Task: estimate the r2SCAN+rVV10 result for a shorted metal-ferroelectric-metal structure of Pca2_1 Hf0.5Zr0.5O2(001) with W(110) as top and bottom electrodes (8 cation planes thick, ordered alloy, bcc W strained to fit the film, single domain, polarization counted from cubic fluorite, with Sn in place of all the outermost cations at its top interface, polarized away from the top interface, planes counted from the interface that the polarization points away from) (remark: not checked against measurements; an interface reacted).
Answer: mean net Bader charge on the cations of cation layer 7 2.66 e and mean net Bader charge on the cations of cation layer 8 2.31 e

Q: What does r2SCAN+rVV10 give for a polar Pca2_1 HfO2(001) slab between the Ti faces of two TiN(111) electrodes shorted together (8 cation planes thick, rock-salt TiN strained to fit the film, abrupt single-domain model, polarization counted from cubic fluorite, with 1 O removed for each outermost cation at its top interface, polarized toward the top interface, planes counted from the interface that the polarization points away from) (remark: not checked against measurements)?
A: The mean net Bader charge on the cations of cation layer 7 is 2.61 e and the mean net Bader charge on the cations of cation layer 8 is 1.08 e.